Task: estimate the DD-PBE0 on HSE06 geometries result for the Hᵢ–Mg_C complex in diamond (carbon) (charge state +1, S = 1, approximately C_3v symmetry) (remark: such values missed their lab check; not corrected for spin contamination).
Answer: DSS 1959 MHz and spin-spin ZFS parameter abs(ESS) 0.00 MHz

Q: What does DFT-HSE06 give for the Mg_Si–Ga_Si complex in 4H-silicon carbide (P6₃mc, hexagonal) (4H, charge state 0, S = 3/2, hexagonal and quasi-cubic Si sites, approximately Cs symmetry) (remark: such values missed their lab check; not corrected for spin contamination; values under 150 MHz may be the supercell's)?
A: The DSS is -268 MHz and the spin-spin ZFS parameter abs(ESS) is 1 MHz.